Calculations on LaPI (C2/m) with r2SCAN+rVV10 yield a calculated lowest direct energy gap with spin–orbit effects of 1.10 eV.
Calculations on osarsite (OsAsS) (P2_1/c) with r²SCAN yield a calculated lowest direct energy gap with spin–orbit effects of 1.45 eV.
With r2SCAN+rVV10, we obtain for K3TeCl (P2_1/m) a calculated lowest direct energy gap with spin–orbit effects of 1.77 eV.
With r2SCAN+rVV10, we obtain for Cs2PbMgI6 (Fm-3m) a calculated lowest direct energy gap with spin–orbit effects of 2.31 eV.
With r²SCAN, we obtain for Na3NpO4(OH)2·2H2O (P2_1/c) a calculated lowest direct energy gap with spin–orbit effects of 1.44 eV.
With r²SCAN, we obtain for K2PbTe3O12 (R-3m) a calculated lowest direct energy gap with spin–orbit effects of 1.50 eV.
With r2SCAN+rVV10, we obtain for CaYAuTe3 (Cmcm) a calculated lowest direct energy gap with spin–orbit effects of 0.77 eV.
Calculations on Li2IrCuH6 (P-3m1) with r²SCAN yield a calculated lowest direct energy gap with spin–orbit effects of 1.73 eV.
Calculations on CaPbMgO4 (Imma) with r²SCAN yield a calculated lowest direct energy gap with spin–orbit effects of 1.80 eV.
With r2SCAN+rVV10, we obtain for Rb4AuHBr2 (P2/m) a calculated lowest direct energy gap with spin–orbit effects of 2.73 eV.
Calculations on BaCaBiBr (R-3m) with r2SCAN+rVV10 yield a calculated lowest direct energy gap with spin–orbit effects of 1.89 eV.
With r2SCAN+rVV10, we obtain for TlAgPbAs2S5 (P-1) a calculated lowest direct energy gap with spin–orbit effects of 1.74 eV.
Calculations on SrUO4 (Pbcm) with r²SCAN yield a calculated lowest direct energy gap with spin–orbit effects of 1.84 eV.
Calculations on PbH2F6 (C2/c) with r2SCAN+rVV10 yield a calculated lowest direct energy gap with spin–orbit effects of 2.98 eV.
With r2SCAN+rVV10, we obtain for Ba3Sn2O7 (Cmmm) a calculated lowest direct energy gap with spin–orbit effects of 2.69 eV.
Calculations on PtGe3P2 (P1) with r²SCAN yield a calculated lowest direct energy gap with spin–orbit effects of 0.66 eV.